Calculated properties

crystal & case & theory & remark & result \\
\hline
atomic F adsorbed on hydroxylated bixbyite In2O3(111), with 3.4 bridging OH per nm² & surface coverage 0.56 /nm² & r2SCAN+rVV10 & the gap nearly closes, so it's sensitive to the cell and method & E_def,surf 0.72 eV; adsorbate-surface interaction energy E_int at the adsorbed geometry -3.08 eV; nonlocal dispersion component of E_ads -0.07 eV; adsorption ΔZPE 0.05 eV; highest-frequency harmonic mode of the adsorbate 464 cm^-1 \\
InCl3 adsorbed on hydroxylated anatase TiO2(001), with 4.7 terminal OH per nm² & coverage 0.78 per nm², intact & r2SCAN+rVV10 & the real surface's reconstruction is left out & E_def,surf 0.42 eV; adsorbate contribution to the deformation energy 0.24 eV; adsorbate-surface interaction energy E_int at the adsorbed geometry -2.40 eV; nonlocal dispersion component of E_ads -0.29 eV; adsorption ΔZPE 0.02 eV; highest-frequency harmonic mode of the adsorbate 353 cm^-1 \\
HfF4 adsorbed on amorphous Si3N4 (NH2: 4.3 nm⁻², NH: 4.3 nm⁻²) & 0.86 intact molecules per nm² & r2SCAN+rVV10 & one small patch, and a learned potential made the glass; the surface is metastable, as it has a lower form & E_def,surf 0.52 eV; adsorbate contribution to the deformation energy 1.23 eV; adsorbate-surface interaction energy E_int at the adsorbed geometry -3.95 eV; nonlocal dispersion component of E_ads -0.33 eV; adsorption ΔZPE 0.02 eV; highest-frequency harmonic mode of the adsorbate 638 cm^-1 \\
HfCl4 adsorbed on bare tetragonal SrTiO3(001), TiO2-ended & coverage 0.83 per nm², intact & r2SCAN+rVV10 & the real surface's reconstruction is left out & E_def,surf 3.61 eV; adsorbate contribution to the deformation energy 6.46 eV; adsorbate-surface interaction energy E_int at the adsorbed geometry -15.46 eV; nonlocal dispersion component of E_ads -0.73 eV; adsorption ΔZPE 0.04 eV; highest-frequency harmonic mode of the adsorbate 353 cm^-1 \\
SiH2Me2 adsorbed on bare Cu(111) & coverage 1.14 per nm², intact & r2SCAN+rVV10 & - & E_def,surf 0.06 eV; adsorbate contribution to the deformation energy 1.34 eV; adsorbate-surface interaction energy E_int at the adsorbed geometry -2.18 eV; nonlocal dispersion component of E_ads -0.41 eV \\
SiH2Cl2 adsorbed on TiN(111), with a full layer of O in the places of the next N & coverage 1.08 per nm², intact & r2SCAN+rVV10 & an idealized termination & E_def,surf 0.00 eV; adsorbate contribution to the deformation energy 0.00 eV; adsorbate-surface interaction energy E_int at the adsorbed geometry -0.36 eV; nonlocal dispersion component of E_ads -0.27 eV; adsorption ΔZPE 0.01 eV; highest-frequency harmonic mode of the adsorbate 2279 cm^-1 \\
SO2/α-cristobalite SiO2(101), single-silanol density 4.9 nm⁻² & 0.61 intact molecules per nm² & r2SCAN+rVV10 & - & E_def,surf 0.12 eV; adsorbate contribution to the deformation energy 0.01 eV; adsorbate-surface interaction energy E_int at the adsorbed geometry -0.67 eV; nonlocal dispersion component of E_ads -0.13 eV; adsorption ΔZPE 0.04 eV; highest-frequency harmonic mode of the adsorbate 1329 cm^-1 \\
W(NtBu)2(NMe2)2 adsorbed on amorphous Al2O3 with 7.2 OH per nm² & 0.45 intact molecules per nm² & r2SCAN+rVV10 & one small patch, and a learned potential made the glass; the surface is metastable, as it has a lower form; at best metastable, as a reacted form is lower in r2SCAN+rVV10 & E_def,surf 0.94 eV; adsorbate contribution to the deformation energy 1.64 eV; adsorbate-surface interaction energy E_int at the adsorbed geometry -4.14 eV; nonlocal dispersion component of E_ads -0.94 eV \\
NH3 adsorption on Si(100)-2×1 with a single Br on each atom of every dimer & 0.85 intact molecules per nm² & r2SCAN+rVV10 & - & E_def,surf 0.00 eV; adsorbate contribution to the deformation energy 0.00 eV; adsorbate-surface interaction energy E_int at the adsorbed geometry -0.20 eV; nonlocal dispersion component of E_ads -0.08 eV; adsorption ΔZPE 0.03 eV; highest-frequency harmonic mode of the adsorbate 3584 cm^-1 \\
pyridine adsorbed on hydroxylated monoclinic HfO2(-111), with 2.3 terminal OH and 2.3 bridging OH per nm² & coverage 0.76 per nm², intact & r2SCAN+rVV10 & - & E_def,surf 0.24 eV; adsorbate contribution to the deformation energy 0.02 eV; adsorbate-surface interaction energy E_int at the adsorbed geometry -1.73 eV; nonlocal dispersion component of E_ads -0.35 eV \\
atomic Br adsorbed on bare NiSi(010), in the setting Pnma, whose b is the shortest axis & surface coverage 0.89 /nm² & r2SCAN+rVV10 & the thin slab distorts; the surface is metastable, as it has a lower form & E_def,surf 0.05 eV; adsorbate-surface interaction energy E_int at the adsorbed geometry -3.46 eV; nonlocal dispersion component of E_ads -0.16 eV; adsorption ΔZPE 0.02 eV; highest-frequency harmonic mode of the adsorbate 416 cm^-1 \\
MeOH adsorbed on 4H-SiC(0001), with one H on each top Si atom & coverage 1.02 per nm², intact & r2SCAN+rVV10 & - & E_def,surf 0.00 eV; adsorbate contribution to the deformation energy 0.00 eV; adsorbate-surface interaction energy E_int at the adsorbed geometry -0.17 eV; nonlocal dispersion component of E_ads -0.11 eV; adsorption ΔZPE 0.01 eV; highest-frequency harmonic mode of the adsorbate 3797 cm^-1 \\
aniline adsorbed on bare θ-TaN(0001), ending in Ta & coverage 1.12 per nm², intact & r2SCAN+rVV10 & the surface is metastable, as it has a lower form & E_def,surf 0.23 eV; adsorbate contribution to the deformation energy 5.90 eV; adsorbate-surface interaction energy E_int at the adsorbed geometry -10.80 eV; nonlocal dispersion component of E_ads -0.82 eV \\
atomic Cl adsorbed on bare zinc-blende ZnS(110) & surface coverage 0.82 /nm² & r2SCAN+rVV10 & the gap nearly closes, so it's sensitive to the cell and method & E_def,surf 0.54 eV; adsorbate-surface interaction energy E_int at the adsorbed geometry -2.01 eV; nonlocal dispersion component of E_ads -0.12 eV; adsorption ΔZPE 0.02 eV; highest-frequency harmonic mode of the adsorbate 313 cm^-1 \\
H adatom on a bare Mo(110) slab & surface coverage 0.89 /nm² & r2SCAN+rVV10 & - & E_def,surf 0.02 eV; adsorbate-surface interaction energy E_int at the adsorbed geometry -3.17 eV; nonlocal dispersion component of E_ads -0.04 eV; adsorption ΔZPE 0.17 eV; highest-frequency harmonic mode of the adsorbate 1162 cm^-1 \\
HfCl4 adsorption on Si0.5Ge0.5(100), each dimer OH-terminated at Si and H-terminated at Ge, in an alternating (zigzag) arrangement along the row & 0.82 intact molecules per nm² & r2SCAN+rVV10 & one random arrangement of the alloy & E_def,surf 0.17 eV; adsorbate contribution to the deformation energy 0.38 eV; adsorbate-surface interaction energy E_int at the adsorbed geometry -1.76 eV; nonlocal dispersion component of E_ads -0.40 eV; adsorption ΔZPE 0.02 eV; highest-frequency harmonic mode of the adsorbate 373 cm^-1 \\
Ta(NMe2)5 adsorbed on bare amorphous InGaZnO4 & 0.86 intact molecules per nm² & r2SCAN+rVV10 & partly dissociated, with a bond stretched by over 18%; one small patch, and a learned potential made the glass; at best metastable, as a reacted form is lower in r2SCAN+rVV10; a bond of the surface opens & E_def,surf 3.54 eV; adsorbate contribution to the deformation energy 4.44 eV; adsorbate-surface interaction energy E_int at the adsorbed geometry -11.55 eV; nonlocal dispersion component of E_ads -0.99 eV \\
Hf(NEtMe)4 adsorbed on a free monolayer of h-BN & coverage 0.74 per nm², intact & r2SCAN+rVV10 & - & E_def,surf 0.01 eV; adsorbate contribution to the deformation energy 0.06 eV; adsorbate-surface interaction energy E_int at the adsorbed geometry -0.79 eV; nonlocal dispersion component of E_ads -0.58 eV \\
EtI adsorbed on diamond(100)-(2×1), with one H on each dimer atom & coverage 0.99 per nm², intact & r2SCAN+rVV10 & - & E_def,surf 0.00 eV; adsorbate contribution to the deformation energy 0.00 eV; adsorbate-surface interaction energy E_int at the adsorbed geometry -0.37 eV; nonlocal dispersion component of E_ads -0.27 eV \\
H2 on clean Co(0001) & 1.19 intact molecules per nm² & r2SCAN+rVV10 & partly dissociated, with a bond stretched by over 18%; at best metastable, as a reacted form is lower in r2SCAN+rVV10 & E_def,surf 0.06 eV; adsorbate contribution to the deformation energy 0.26 eV; adsorbate-surface interaction energy E_int at the adsorbed geometry -0.65 eV; nonlocal dispersion component of E_ads -0.07 eV; adsorption ΔZPE 0.08 eV; highest-frequency harmonic mode of the adsorbate 2583 cm^-1 \\
tricarbonyl(1,3-cyclohexadiene)ruthenium adsorbed on bare W(110) & coverage 0.88 per nm², intact & r2SCAN+rVV10 & at best metastable, as a reacted form is lower in r2SCAN+rVV10 & E_def,surf 0.76 eV; adsorbate contribution to the deformation energy 5.38 eV; adsorbate-surface interaction energy E_int at the adsorbed geometry -11.91 eV; nonlocal dispersion component of E_ads -1.14 eV \\
SiPh(OMe)3 adsorbed on bare α-MoO3(010) & 0.77 intact molecules per nm² & r2SCAN+rVV10 & - & E_def,surf 0.01 eV; adsorbate contribution to the deformation energy 0.02 eV; adsorbate-surface interaction energy E_int at the adsorbed geometry -0.59 eV; nonlocal dispersion component of E_ads -0.46 eV \\
iPrOH adsorbed on bare Ir(111) & 0.98 intact molecules per nm² & r2SCAN+rVV10 & - & E_def,surf 0.04 eV; adsorbate contribution to the deformation energy 0.05 eV; adsorbate-surface interaction energy E_int at the adsorbed geometry -1.12 eV; nonlocal dispersion component of E_ads -0.41 eV \\
EtSH adsorbed on bare In0.5Ga0.5As(110) & coverage 0.69 per nm², intact & r2SCAN+rVV10 & the alloy is an ordered stand-in & E_def,surf 0.16 eV; adsorbate contribution to the deformation energy 0.02 eV; adsorbate-surface interaction energy E_int at the adsorbed geometry -1.21 eV; nonlocal dispersion component of E_ads -0.26 eV \\